Calculated properties

| crystal | symmetry | theory | result |
|---|---|---|---|
| Tl2ThCl6 | R-3 | r²SCAN+rVV10 | crystal density 5.11 g/cc; E_compound − E_competing phases 67 meV/atom; atomization energy per atom 4.06 eV atom⁻¹ |
| CsNb2CSe2 | P4/mmm | r²SCAN+rVV10 | crystal density 5.85 g/cc; E_compound − E_competing phases 361 meV/atom; atomization energy per atom 5.29 eV atom⁻¹; total density of states (TDOS) at EF 0.57 per eV per atom |
| LaSbTe4 | P4mm | r²SCAN+D4 | crystal density 6.68 g/cc; E_compound − E_competing phases 56 meV/atom; total density of states (TDOS) at EF 0.30 per eV per atom |
| LiMg2In2 | Immm | r²SCAN | crystal density 4.39 g/cc; E_compound − E_competing phases 19 meV/atom; atomization energy per atom 2.17 eV atom⁻¹; total density of states (TDOS) at EF 0.29 per eV per atom |